According to r²SCAN, ordered Ga$_{1.5}$Al$_{0.5}$NSb [Pmm2, no. 25] has a cell volume per atom of 18.5 A^3/atom.
At the PBEsol level, PdPtAgGa [I4/mmm, no. 139] shows a cell volume per atom of 15.0 A^3/atom.
According to HSE06, MoSi$_{5}$Ge$_{6}$ [P3m1, no. 156] has a cell volume per atom of 21.5 A^3/atom.
According to HSE06, BaCd2N2 [P-3m1] has a cell volume per atom of 17.8 A^3/atom.